We ran a collision-limit estimate on r2SCAN-D4//PBE0-D3(BJ) on the gas-phase reaction SiCl2(OH)2 → SiCl2(OH) + OH (remark: not checked against measurements) and found that its log10 of an upper bound on the high-pressure rate constant in s⁻¹ (200 °C) is -39.2, its log10 of an upper bound on the high-pressure rate constant in s⁻¹ (300 °C) is -29.1 and its log10 of an upper bound on the high-pressure rate constant in s⁻¹ (400 °C) is -22.0.

We ran PBE0-D3(BJ)/SMD//B3LYP-D4 on the aqueous oxidation of the Si-C bond of Si(OH)3-CH2SiH3 (a cluster model of SiC or SiCO) by H2SO5 (3 further explicit waters, etchant at 1 mol/L, its parts already together, multistep oxidation) (remark: this method missed its lab check; the change with temperature is unreliable) and found that its log10 of the Eyring rate per bond in s⁻¹ (80 °C, 1 mol/L of preassociated etchant) is -7.5 and its log10 of the Eyring rate per bond in s⁻¹ (130 °C, 1 mol/L of preassociated etchant) is -6.2.

When a gain peak (mostly the O-H stretch of OH bonded to Si) in the infrared difference spectrum (after less before, reacting groups only, field normal to the surface, 20 cm-1 line width) of the step O-H* + (O)2HfCl2* → (O)3HfCl* + HCl (earlier: HfCl4 binds at O-H and loses Cl as HCl, then the grafted group loses Cl as HCl to another O-H) on a-SiO2 (4.1 OH/nm²) (in-plane cell area of 1.5 nm²) is calculated with r2SCAN+rVV10 (remark: not checked against measurements; one small patch, and a learned potential made the glass; the product may have lower forms), the infrared intensity gained (per cell, as that of one line of the same height) is 45 km/mol.

We ran r2SCAN on one Cl atom captured by the Al monovacancy in Al3Sc (Pm-3m) (Cl coordinated by 8 Al and 4 Sc) (remark: rough, from a coarse k-mesh) and found that its relaxation volume is 9.3 Å³.

When gaseous [WCl5]2 is calculated with ωB97M-V//PBE0-D3(BJ) (remark: a ground state's spin is unsure), the ground-state spin multiplicity is 3.

We ran r2SCAN on O in an interstitial position adjacent to a C substitutional in diamond cubic Si (charge 0, Cs symmetry, atom: the defect's O, with 2 Si as neighbours) and found that its single-atom (Einstein) wavenumber (stiffest axis, with all other atoms held) is 1010 cm-1, its single-atom (Einstein) wavenumber (middle axis, with all other atoms held) is 238 cm-1 and its single-atom (Einstein) wavenumber (softest axis, with all other atoms held) is 159 cm-1.

We ran transition-state theory on RPBE with r2SCAN+rVV10's prefactor on a single Si adatom on Ru(0001) (remark: the same calculation in r2SCAN+rVV10 missed its lab check on barriers) and found that its rate per path of hopping in the easiest direction (25 °C) is 1.7e+07 s⁻¹, its rate per path of hopping in the easiest direction (100 °C) is 2.2e+08 s⁻¹, its rate per path of hopping in the easiest direction (250 °C) is 4.1e+09 s⁻¹ and its rate per path of hopping in the easiest direction (400 °C) is 2e+10 s⁻¹.

We ran r2SCAN+rVV10//rev-vdW-DF2 on Ir(MeCp) adsorbed on Ir(211) (remark: the same calculation in rev-vdW-DF2 missed its lab check) and found that its formation energy (against Ir(s), CH4(g) and H2(g)) is 4.50 eV.

We ran r2SCAN+rVV10 on the antipolar Pbca phase of HfO2 with uncompensated oxygen vacancies at 4.69% of the oxygen sites (Hf32O61 supercell, zero stress) (remark: not checked against measurements) and found that its shortest edge of the pseudocubic cell is 4.987 Å, its middle edge of the pseudocubic cell is 5.016 Å and its longest edge of the pseudocubic cell is 5.223 Å.

When an As vacancy defect adjacent to N replacing As in cubic GaAs (charge +1, atom: As with 4 Ga at 2.45 to 2.51 Å, 3.9 Å from the defect) is calculated with HSE06 ΔSCF on r2SCAN geometries (remark: such values missed their lab check; one k-point can split like atoms by about 0.3 eV), the core-level As 3d binding-energy shift (relative to the perfect crystal) is 0.41 eV.

When the reaction O-H* + MoCp2H2 → O-MoH2(C5H5)* + CpH (MoCp2H2 = bis(cyclopentadienyl)dihydridomolybdenum) at a full inhibitor layer of (dimethylamino)trimethylsilane (bound by SiMe3(NMe2) + H* → SiC3H9* + C2H7N; 2.7 per nm²), less one molecule per cell, on amorphous Al2O3 with 7.2 OH per nm² (1.11 nm² cell, gas at 10 Pa) is calculated with transition-state theory on HSE06-D3(BJ)//r2SCAN+rVV10 (remark: not checked against measurements; one patch of a glass that a learned potential made; the slab has a lower form; with estimated vibrations), the Arrhenius activation energy of the reaction from the adsorbed state (250 °C) is 2.33 eV, the log10 of the rate constant of the reaction from the adsorbed state in s⁻¹ (250 °C) is -10.2, the log10 of the reverse rate constant in s⁻¹ (250 °C) is 6.5 and the log10 of the reaction probability per collision (250 °C) is -18.5.

When the Y_Hf–V_O defect pair at a 90° head-to-tail domain wall on the (011) plane of ferroelectric HfO2 (Pca21) (a twin that exchanges b and c, by the operation (a,c,b), charge +1, defect at (0, 0, 0) and (0.25, -0.25, -0.25) of the non-polar parent's cell, 3-fold O site, one defect per 74 Å² of wall, wall moving with oxygen staying in its cation tetrahedron) is calculated with r2SCAN+rVV10 (remark: not checked against measurements), the barrier for the same area of wall without the defect is 0.069 eV.

We ran CCSD(T)//PBE0-D3(BJ) on the gas-phase reaction Ga(OMe) → GaH + HCHO (remark: not checked against measurements) and found that its reaction enthalpy at 298 K is 212.8 kJ/mol.

When gaseous SnMe3Et (name: ethyltrimethyltin) is calculated with binary-encounter-Bethe (BEB) theory on Hartree-Fock orbitals with an ωB97M-V threshold (remark: not checked against measurements), the peak total electron-impact ionization cross section is 18.6 Å² and the electron energy at the peak of the ionization cross section is 70 eV.

We ran optB88-vdW//r2SCAN+rVV10 on the reaction C5H13O2Si* + H2O → C5H14O2Si + OH* at a full inhibitor layer of trimethoxy(propyl)silane (bound by Si(nPr)(OMe)3 → SiC5H13O2* + CH2O* + ½ H2; 2.0 per nm²) on Mo(110) (clean surface) (A = 1.54 nm² per cell) (remark: r2SCAN+rVV10 missed its lab check on layers' densities and losses; the saddle may be that of another motion) and found that its activation barrier (from the adsorbed state) is 0.62 eV, its transition-state energy (relative to the separated reactants) is 0.14 eV and its largest barrier from a minimum on the path itself is 1.65 eV.

We ran HSE06-D3(BJ)//r2SCAN+rVV10 on the reaction Zr* + 4 F* + 3 Ga(NMe2)3(g) → Zr vacancy + ZrF(NMe2)3(g) + 3 GaF(NMe2)2(g) at a top Zr atom (originally bonded to already come out onto the surface, 6.4 Å from its site, and has 6 F) on fluorinated m-ZrO2(-111), F areal density 18.0 × 10¹⁴ cm⁻² (1.33 nm² cell of a rebuilt version of the surface) (remark: r2SCAN+rVV10 missed its lab check on which materials etch; the surface has many rebuilt forms, and lower ones may exist; the surface is metastable, as it has a lower form) and found that its overall reaction energy per atom removed is 3.76 eV.

We ran scalar-relativistic ωB97M-V on a two-atom system of uncharged Ni and Ba in free space (spin treatment: unrestricted, state: lowest found) (remark: unlike r2SCAN's) and found that its net number of unpaired spins (0.6 Å apart) is 2.

We ran r2SCAN+rVV10 on the reaction Hf(OtBu)4 → C16H35HfO4* + H* (by C-H scission; Hf(OtBu)4 = tetrakis(tert-butoxo)hafnium) at a full inhibitor layer of acetic acid (bound by AcOH → C2H3O2* + ½ H2; 6.7 per nm²), less one molecule per cell, on bare Cu(111) (1.48 nm² cell) (remark: not checked against measurements; the inhibitors move aside, over an unknown barrier) and found that its transition-state energy (relative to the separated reactants) is 1.15 eV, its activation barrier (from the adsorbed state) is 1.98 eV, its shift of the transition-state energy by the inhibitor (inhibited less uninhibited surface, each at its best site) is 1.50 eV and its reaction energy (from the separated reactants to the adsorbed products) is 0.57 eV.

When the precomplex for the vapor-phase addition of NH3 to cyclic OSiH2OSiH2 forming NH2SiH2OSiH2OH (singlet; second reactant: a molecular model of a siloxane ring of two Si; surface modeled: silica) is calculated with r2SCAN-D4//ωB97X-D3(BJ) (remark: not checked against measurements), the enthalpy at 298 K relative to the separated reactants is -43.9 kJ/mol.

We ran r2SCAN on HSE06 geometries on B replacing Si in zircon-type HfSiO4 (charge 0, spin 1/2, about Cs symmetry, nucleus: Hf with 8 O at 2.12 to 2.31 Å, 4.42 Å from the atom with the most spin) and found that its net spin on the atom (in its Voronoi cell) is -0.001 electrons.

We ran HSE06 on Lu3TlC (Pm-3m) (r2SCAN structure) (remark: its Fermi surface is small, so slight doping could change this greatly) and found that its product ρλ of resistivity and mean free path (constant mean free path) is 198 ×10⁻¹⁶ Ω m².

When the surface reaction SiCl2OH_ads → SiCl2_ads + OH_ads on tetragonal WSi2(112), Si termination is calculated with rev-vdW-DF2 (remark: not checked against measurements), the reaction energy (each species adsorbed separately) is -0.19 eV.

When an isolated pair of neutral Rb and Sr atoms (lowest electronic state found, relative to the separate atoms) is calculated with scalar-relativistic Hartree-Fock (remark: not checked against measurements), the interaction energy (3.5 Å apart) is 0.718 eV, the interaction energy (3.75 Å apart) is 0.427 eV and the interaction energy (4 Å apart) is 0.234 eV.

We ran r2SCAN+rVV10 on a free-standing (110) film of 6 cation layers cut from non-polar orthorhombic (Pbcn) HfO2 (indexed on a 4.9 × 5.7 × 5.2 Å cell, bare) (remark: not checked against measurements) and found that its mean cation Bader charge in cation layer 1 (counted from the surface, mean of both faces) is 2.61 e, its mean cation Bader charge in cation layer 2 (counted from the surface, mean of both faces) is 2.67 e and its mean cation Bader charge in cation layer 3 (counted from the surface, mean of both faces) is 2.67 e.

We ran ωB97M-V//r2SCAN+rVV10 on tricarbonyl(2,3-dimethylbutadiene)ruthenium adsorbed on a full inhibitor layer of acetic acid (bound by AcOH + NH2* → C2H3O2* + NH3; 4.3 per nm²) on non-crystalline Si3N4 with 4.3 surface NH2 and 4.3 surface NH per square nanometer (A = 1.16 nm² per cell) (remark: not checked against measurements; one patch of a glass that a learned potential made; the slab has a lower form) and found that its molecular adsorption energy (negative if bound) is -0.80 eV.

We ran ωB97M-V//ωB97X-D3(BJ) on the gas-phase dissociation InMe2Ph⁺ → InMePh⁺ + CH3 (remark: not checked against measurements) and found that its dissociation energy at 0 K is 0.48 eV.

We ran r2SCAN on a Zn atom (bonded to 3 O and 1 H; to 4 O without the defect; 1.81 Å from the defect) at an O vacancy holding one H (charge -1; as H on metal; the missing O was bonded to 1 In, 1 Ga and 2 Zn; nearest metals In at 1.9 Å, Ga at 1.9 Å, Zn at 2.4 Å, Zn at 2.4 Å and Zn at 3.4 Å) in amorphous oxide with a metal composition of In:Ga:Zn = 2:1:3 (remark: such values missed their lab check; a learned potential made the glass; it may ionize in a larger cell; metals trap two of the electrons, and in HSE06 such forms are almost never as stable as charge +1) and found that its quadrupole coupling C_Q of ⁶⁷Zn is 37.0 MHz and its field-gradient asymmetry η is 0.36.

When polar orthorhombic (Pca21) ZrO2 with Ge on 6.25% of the cation sites ((001) film at 0% biaxial strain, one quasi-random Zr30Ge2O64 cell, single domain, axis 1 the long one and 3 along the polarization as counted from fluorite) is calculated with r2SCAN+rVV10 (remark: not checked against measurements), the elastic constant C11 is 310 GPa, the elastic constant C22 is 373 GPa, the elastic constant C33 is 382 GPa, the elastic constant C23 is 131 GPa, the elastic constant C13 is 96 GPa and the elastic constant C12 is 120 GPa.

We ran r2SCAN on r2SCAN+rVV10 geometries on 2H-MoS2 (P63/mmc) with P on 1% of the S sites (3.7×10²⁰ cm⁻³) (bulk layered crystal, periodic array of neutral dopants, at the undoped r2SCAN+rVV10 lattice, no spin-orbit coupling) (remark: not checked against measurements) and found that its Fermi level below the valence band edge (undoped host with as many holes in rigid bands) is 0.241 eV and its density of states at the Fermi level (undoped host with as many holes in rigid bands) is 2.3e+21 per eV per cm³.

We ran PBE0-D3(BJ)//ωB97X-D3(BJ) on the reactant complex of the gas-phase ligand exchange Pt(MeCp)(CH3)3 + Al(CH3)3 → Pt(CH3)4 + Al(MeCp)(CH3)2 (singlet state) (remark: not checked against measurements) and found that its enthalpy at 298 K relative to the separated reactants is -15.1 kJ/mol.

When the gas-phase electron-impact dissociative ionization RhCl3 + e⁻ → Cl⁺ + RhCl2 + 2e⁻ is calculated with CCSD(T)//ωB97X-D3(BJ) (remark: not checked against measurements; a ground state's spin is unsure), the thermochemical threshold energy at 0 K is 14.97 eV.

We ran r2SCAN on a Ga atom (bonded to 4 O at 1.85 to 1.91 Å) in amorphous oxide with a metal composition of In:Ga:Zn = 3:1:2 (sample 3, generated by quenching, no defect introduced) (remark: such values missed their lab check; a learned potential made the glass; the sign means little, as η is near 1) and found that its quadrupole coupling C_Q of ⁷¹Ga is 12.4 MHz and its field-gradient asymmetry η is 0.93.